hcp Cu (P63/mmc), -1.2% biaxial strain in the (11-20) plane by PET-OMat-S (machine-learned potential) → lowest zone-center optical phonon frequency (negative if imaginary) 100.1 cm^-1
lanthanum palladium germanide LaPd$_2$Ge$_2$ (I4/mmm) by DFT (PBE) → lowest zone-center optical phonon frequency (negative if imaginary) 45.05 cm^-1
intermetallic TiAl (P$\bar{6}$m2) by r2SCAN meta-GGA → lowest zone-center optical phonon frequency (negative if imaginary) 187.8 cm^-1
zirconium sulfide ZrS$_2$ (P4$_2$/nmc) by DFT-LDA → lowest zone-center optical phonon frequency (negative if imaginary) -50.31 cm^-1